First-principles data

| Crystal | Space group | System | Theory | Remark | Surface energy per unit area [J/m²] |
|---|---|---|---|---|---|
| ZnPt4Hf2Mg(10-10) slab | R-3m, rhombohedral | 3.9 Å thick layer | DFT-PBEsol | - | 1.76 |
| GaNa5Ge2(100) slab | P21/m, monoclinic | 11.1 Å thick layer | DFT-HSE06 | doubtful: it includes the strain energy of another functional's geometry | 0.35 |
| GaNi2V(100) slab | I4/mmm, tetragonal | 7.8 Å thick layer | DFT (LDA) | doubtful: it includes the strain energy of another functional's geometry | 2.29 |
| Ni6AuZn5 | P2/m | (001) surface, 12.5 Å film | vdW-DF-cx | doubtful: it includes the strain energy of another functional's geometry | 2.20 |
| AuRu2Ti3(101) slab | P4/mmm, tetragonal | 11.6 Å thick layer | DFT-r2SCAN | - | 2.30 |
| ZnRu2W(110) slab | P4/mmm, tetragonal | 8.6 Å thick layer | r2SCAN+D3(BJ)-ATM | - | 2.74 |
| SnCd2SiP4(100) slab | I-4, tetragonal | 11.5 Å thick layer | DFT-r2SCAN | - | 0.90 |
| Al5CoTaTi3(110) slab | P4mm, tetragonal | 7.9 Å thick layer | DFT-r2SCAN | - | 1.88 |